Computed values

tetragonal AlPd₃ (I4/mmm, no. 139) was studied in N12-SX, where its density of states N(E) averaged over approximately E_F ± 0.2 eV equals 0.345 states/eV per atom and its average electron speed at the Fermi level equals 7.092 10⁵ m/s.
Al5Pt4Mn (P4/mmm) was studied in r2SCAN meta-GGA, where its density of states N(E) averaged over approximately E_F ± 0.2 eV equals 0.455 states/eV per atom, its spin polarisation in the vicinity of the Fermi level equals 4.45 % and its largest atomic spin magnetic moment equals 2.706 μ_B.